Calculated properties

Task: estimate the HSE06 + Boltzmann transport with a constant mean free path result for hafnium iridium germanide (HfIrGe) [No. 62] (r2SCAN cell and atomic positions, with c > a > b) (remark: not checked against measurements).
Answer: three-axis average of the transverse orbital MR at a field-mean free path product of 100 T nm 0.91 %, three-axis average of the transverse orbital MR at a field-mean free path product of 1000 T nm 32 %, three-axis-averaged longitudinal orbital magnetoresistance at Bλ = 100 T·nm 0.69 % and three-axis-averaged longitudinal orbital magnetoresistance at Bλ = 1000 T·nm 19 %

Task: estimate the optB88-vdW//rev-vdW-DF2 result for the step in which adsorbed N2H4 and adsorbed F react to give adsorbed NH2NH and adsorbed HF on Ru(0001) (remark: the same calculation in rev-vdW-DF2 missed its lab check; a lower minimum lies just before the saddle).
Answer: barrier height from the separately adsorbed reactants 0.41 eV

Task: estimate the r2SCAN-D4//ωB97X-D3(BJ) result for the gas-phase dissociation AlH3(py) → AlH2(py) + H (py: pyridine) (remark: not checked against measurements).
Answer: bond dissociation energy D_0 3.18 eV

Q: What does r2SCAN+rVV10 give for Zn adatom on freestanding h-BN monolayer with one missing hexagonal ring (six atoms) (at the relaxed adatom position)?
A: The QTAIM charge of Zn is 0.64 e, the Hirshfeld magnetic moment of Zn is 0.00 μB, the total spin moment of the cell is 0 μB, the shortest Zn–N interatomic distance is 2.00 Å and the shortest Zn–B interatomic distance is 2.00 Å.

Task: estimate the PBE0-D3(BJ)//ωB97X-D3(BJ) result for gaseous TaCl5(AsH3) (name: (arsine)pentachlorotantalum) (remark: not checked against measurements; DFT may falsely share the charge between the ion's pieces).
Answer: adiabatic IP (cation fragments into a weakly bound complex) 9.16 eV

Task: estimate the PBEsol Born charges result for the cell's unreacted Si-H bonds (3, held in place) around the step O-H* + HfCl4 → O-HfCl3* + HCl on Si(100)-(2×1), with one OH and one H on each dimer, and every OH on the same side of the row (1.2 nm² cell) (remark: not checked against measurements; the product may have lower forms; rough, from few k-points).
Answer: ΣI_IR of their stretches (after the step, E ∥ surface normal) 21 km/mol

Q: What does r2SCAN + Boltzmann transport with a constant mean free path give for palladium thallium arsenide (Pd5TlAs) [No. 123] (crystal structure from r2SCAN) (remark: this method missed its lab check; a component's sign depends on the scattering that is assumed; the bands' parts of the mean Hall coefficient nearly cancel, so unequal scattering could change even its sign)?
A: The ordinary low-field Hall coefficient RH for B ∥ a at 295 K (negative for electrons) is -1.55 ×10⁻¹⁰ m³/C, the low-field ordinary Hall coefficient RH at 295 K for B ∥ c is 7.57 ×10⁻¹⁰ m³/C and the 295 K ordinary Hall coeff. (low field, avg. over directions, − for electrons, + for holes) is 1.49 ×10⁻¹⁰ m³/C.

Q: What does rev-vdW-DF2 give for CH2CHCHCH on Al-terminated θ-CuAl2(001)?
A: The net atoms-in-molecules (AIM) charge of the adsorbate is -2.15 e, the work function shift on adsorption at 1 adsorbate per 1.46 nm² is -0.19 eV and the maximum harmonic vibrational wavenumber of the adsorbate is 3059 cm⁻¹.

Q: What does PBE0-D3(BJ) give for the gas-phase reaction [B(iPr)3]2 → 2 B(iPr)3 (remark: not checked against measurements; the dimer is a loose pair)?
A: The heat of dissociation at 298 K is 14.3 kJ/mol and the ΔrS(298 K, 1 bar) is 148 J/(mol K).

Task: estimate the ωB97M-V//ωB97X-D3(BJ) result for the electron-induced loss of a singly charged fluorine cation from gas-phase GaF2Br leaving neutral GaFBr and 2 free electrons (remark: not checked against measurements).
Answer: 0 K thermochemical threshold energy 22.51 eV

Task: estimate the r2SCAN+rVV10 result for the etch step (*O)2SiF2 + CF2(g) → (*O)SiF2-CF2-*O (CF2 inserting into the Si-O back bond; once the site has reacted with 1 HF) on α-cristobalite SiO2(101) with 4.9 F per nm² (1.63 nm² cell) (remark: charges from the smooth valence density).
Answer: net Bader charge on the Si atom involved in the reaction at the transition state 3.23 e, net Bader charge on the O atom involved in the reaction at the transition state -1.38 e and net Bader charge on the C atom involved in the reaction at the transition state 1.15 e

Q: What does PBE0-D3(BJ)//ωB97X-D3(BJ) give for the gas-phase ion-pair formation e⁻ + ZnFI → ZnF⁺ + I⁻ + e⁻ (remark: not checked against measurements)?
A: The 0 K thermochemical threshold energy is 9.76 eV.

Q: What does rev-vdW-DF2//r2SCAN+rVV10 give for the reaction SiMe3Cl → SiMe3* + Cl* (SiMe3Cl = chlorotrimethylsilane) on amorphous Al2O3 with 7.2 OH/nm² (A = 1.11 nm² per cell) (remark: r2SCAN+rVV10 missed its lab check on barriers; one patch of a glass that a learned potential made; the slab has a lower form)?
A: The ETS − EIS, with the adsorbed state as initial state (IS) is 1.11 eV and the apparent barrier (transition state vs. separated reactants) is 0.45 eV.

Q: What does PBEsol (partly with r2SCAN force constants) + T-matrix and Boltzmann transport give for oxygen-site nitrogen (N_O) in monoclinic gallium sesquioxide (1×10²⁰ cm⁻³ defects of charge -1 on threefold O sites shared by two Ga-centered tetrahedra, ignoring phonon scattering by free carriers, mean over all directions) (remark: the same calculation in r2SCAN missed its lab check on dopants that give free carriers; the defect's scattering is probably a little low; probably a little high, from the phonon mesh)?
A: The relative reduction in κph (300 K) is 3.3 % and the additional thermal resistivity at 300 K is 2.0 m K/kW.

Q: What does PBEsol give for Ni_4 on monolayer h-BN (most stable structure located, not reacted with the substrate) (remark: the same calculation in r2SCAN+rVV10 missed its lab check)?
A: The −E_form per atom of the adsorbed cluster, relative to isolated adatoms (positive = stable) is 1.56 eV, the E_detach (one atom to an isolated adatom) is 2.64 eV, the formation energy per atom with respect to bulk metal is 2.37 eV, the Eb/n relative to isolated gas-phase atoms (positive = bound) is 3.09 eV and the reaction energy for dissociation into adsorbed fragments of 2 and 2 atoms is 3.80 eV.

Task: estimate the ωB97X-D3(BJ) result for gaseous Ir(CO)(NH3)⁻ (singlet, anion of: ammine(carbonyl)iridium).
Answer: Hirshfeld partial charge on iridium -0.66 e, carbonyl ligand Hirshfeld charge q(CO) -0.44 e and ammine ligand charge (Hirshfeld) 0.10 e

Task: estimate the HSE06 ΔSCF on r2SCAN+rVV10 geometries result for a surface Si atom (bonded to 3 N, and to Cl of the adsorbate; 0.3 Å below the adsorbate-free surface's top heavy atom) beside intact adsorbed HCl on pristine β-Si3N4(0001) (coverage 0.67 × 10¹⁴ cm⁻²) (remark: its lab check passed, but had no case like this; the surface is metastable, as it has a lower form; at best metastable, as a reacted form is lower).
Answer: Si 2p3/2 BE (vs. E_vac of the adsorbate-free surface, one-point calibration to experiment) 107.41 eV and Si 2p3/2 relative binding energy (substrate line set to zero) 0.60 eV

Task: estimate the harmonic transition-state theory on rev-vdW-DF2 result for SiF3I(ads) → SiF2I(ads) + F(ads) on Si-terminated IrSi(011) (axes b < a < c) (remark: this method missed its lab check on barriers; the path may rise further; only an estimate, as no saddle converged; further bonds break past the saddle).
Answer: log10(k1/s⁻¹), forward step, T = 200 °C 7.1, log10(k1/s⁻¹), forward step, T = 300 °C 8.0, log10(k1/s⁻¹), forward step, T = 400 °C 8.6, log₁₀(k_−1/s⁻¹), reverse step, per site with θ = 1 for each reacting adsorbate, T = 300 °C -5.5 and log10 of the probability of reaction per surface impingement from the gas at 300 °C -4.9

Task: estimate the r2SCAN+rVV10//rev-vdW-DF2 result for the reaction NiO(CH2CHCH2)* → Ni(CH2CHCH2)* + O* on Ni(111) (remark: the same calculation in rev-vdW-DF2 missed its lab check; the saddle has no imaginary mode on a rigid slab).
Answer: Ea from the adsorbed reactant 0.52 eV

Q: What does ωB97M-V//ωB97X-D3(BJ) give for gaseous PtMe2(cod) (name: (1,5-cyclooctadiene)dimethylplatinum)?
A: The positive-ion energy change on relaxing from the neutral's geometry is -0.24 eV.

Task: estimate the r2SCAN-D4//ωB97X-D3(BJ) result for gaseous Lu(OH)2 (name: dihydroxolutetium) (remark: not checked against measurements).
Answer: VIE 6.20 eV, ionization energy (adiabatic) 6.09 eV, vertical electron affinity 0.68 eV, electron affinity (adiabatic) 0.73 eV and negative-ion vertical detachment energy 0.76 eV

Task: estimate the r2SCAN result for single hydrogen atom at an oxygen vacancy site in amorphous In-Ga-Zn oxide, cation ratio In:Ga:Zn = 2:1:2 (remark: a learned potential made the glass; not checked against measurements).
Answer: spread (1σ) over sites in the smallest single-hop diffusion barrier of H among the cations, charge state +1 0.84 eV

Task: estimate the r2SCAN with a full core hole result for an O atom (neighbours Zn at 1.99 Å (which has 5 O), In at 2.00 Å (5 O), In at 2.05 Å (5 O)) in amorphous In-Ga-Zn oxide (In:Ga:Zn = 10:1:1) (defect-free, quenched sample 2, 1 eV broadening, energy scale calibrated to ZnO's measured peak) (remark: such values missed their lab check; a learned potential made the glass).
Answer: energy position of peak 5 of 5 in the O K-edge X-ray absorption near-edge structure 545.2 eV

Task: estimate the transition-state theory on ωB97M-V//r2SCAN+rVV10 result for the etch step *Ga + *OH + HF(g) + H2O(g) → *Ga-F + H2O(g) + H2O(g) (HF turning OH into H2O, with H2O as the proton's relay) on GaAs(110), with one OH on each top Ga and one H on each top As (1.35 nm² cell) (remark: not checked against measurements; the products lie above the transition state; the surface is metastable, as it has a lower form).
Answer: log10 of the surface reaction rate constant in s⁻¹ at 25 °C, from the adsorbed state 9.7, log10 of the surface reaction rate constant in s⁻¹ at 250 °C, from the adsorbed state 10.7 and log10 of the surface reaction rate constant in s⁻¹ at 600 °C, from the adsorbed state 11.2

Q: What does HSE06 give for hafnium-site indium paired with a vacancy on the oxygen sublattice (In_Hf–V_O) in monoclinic hafnium(IV) oxide [No. 14] (charge +2, spin 1/2, on the O site with 3 Hf at a mean 2.08 Å, about C1 symmetry, nucleus: In with 6 O at 2.09 to 2.22 Å, part of the defect, 2.2 Å from the atom with the most spin) (remark: the sign means little, as η is near 1)?
A: The ¹¹⁵In nuclear quadrupole coupling constant is -212 MHz and the asymmetry of the EFG tensor is 0.90.

Task: estimate the rev-vdW-DF2 result for an antiparallel bilayer of WS2 on MoS2 midway between AbA BaB and AbA CbC stacking (bottom-to-top site notation, anions capitalized, strained to a shared in-plane lattice, under an external field D/ε0 along the layer normal, positive from bottom to top, ions frozen) (remark: not checked against measurements).
Answer: energy relative to AbA BaB stacking at -2 V/nm 21.52 meV per unit cell, energy relative to AbA BaB stacking at -1 V/nm 21.55 meV per unit cell, energy relative to AbA BaB stacking at -0.4 V/nm 21.57 meV per unit cell, energy relative to AbA BaB stacking at 0 V/nm 21.58 meV per unit cell, energy relative to AbA BaB stacking at 0.4 V/nm 21.58 meV per unit cell and energy relative to AbA BaB stacking at 1 V/nm 21.59 meV per unit cell

Q: What does HSE06 on r2SCAN geometries give for an O atom (bonded to 1 In, 2 Ga and 1 Zn; 3.95 Å from the defect) at interstitial H (charge -1; as H on metal; nearest metals Ga at 1.6 Å, In at 2.1 Å, Ga at 2.9 Å, Ga at 3.3 Å and Ga at 3.7 Å) in amorphous 2:1:1 indium-gallium-zinc oxide (remark: such values missed their lab check; a learned potential made the glass; usually not the lowest form at this charge; includes a lasting rearrangement of the glass)?
A: The C_Q (e²qQ/h) of ¹⁷O is 3.07 MHz.

Q: What does r2SCAN give for an excess oxygen atom in a-Ta4N5 (zero-point energy omitted, average of the model structures) (remark: not checked against measurements; a most stable site has a host atom moved to another place, and a lower one may have been missed; a learned potential made the glass)?
A: The solution energy E_sol at the lowest-energy site (per atom, referenced to triplet O2 gas) is -4.41 eV.

Q: What does ωB97M-V//r2SCAN+rVV10 give for the reaction NH2* + H* → NH3(g) (recombinative desorption) at two neighbouring top atoms (Ga-NH2 and Ga-H) on otherwise H-covered GaN(0001), strained by −1.5% in its plane (H on three top atoms in four, 1.02 nm² cell) (remark: not checked against measurements; the surface rearranged as it relaxed)?
A: The energy of reaction to the separated products is 3.19 eV, the surface reaction energy excluding product desorption is 1.35 eV and the desorption energy of the gaseous product is 1.84 eV.

Task: estimate the B2GP-PLYP-D3(BJ)//ωB97X-D3(BJ) result for the gas-phase ion-pair formation e⁻ + Si(SiMe3)F3 → Si(SiMe3)F2⁺ + F⁻ + e⁻ (remark: not checked against measurements).
Answer: 0 K thermochemical threshold energy 10.15 eV

Task: estimate the LDA on r2SCAN+rVV10 geometries result for Al in place of Zr at the 180° domain wall on (010) in polar orthorhombic (Pca21) ZrO2 (with the tetragonal pattern reversed and the polar layers in register, which is locally Pbca, charge -1, defect at (0, 0, 0) of the non-polar parent's cell, one defect per 54 Å² of wall, wall moving with oxygen crossing the cation plane) (remark: not checked against measurements; uncorrected for its images' field, which can attract the wall).
Answer: activation energy for the domain wall to step through the defect (easier direction) 0.523 eV, energy barrier for the DW to step through the point defect, hard direction of motion 0.709 eV, highest overall energy barrier for domain-wall motion past the defect in the easier direction 0.864 eV and overall energy barrier for the domain wall to pass the defect, harder direction 0.869 eV

Q: What does HSE06 give for a single N-for-O substitution in an amorphous InGaZnO4 model obtained by cooling at 270 K ps⁻¹ (threefold O site in the pristine host with Ga at 1.82 Å and In at 2.13 and 2.18 Å, EF = EC, ½N2 and ½O2 as references) (remark: a learned potential made the glass; not checked against measurements, and a related check on crystals missed; one site in one model)?
A: The formation energy of the defect in the +1 charge state is 5.48 eV and the formation energy of the defect in the -1 charge state is 4.07 eV.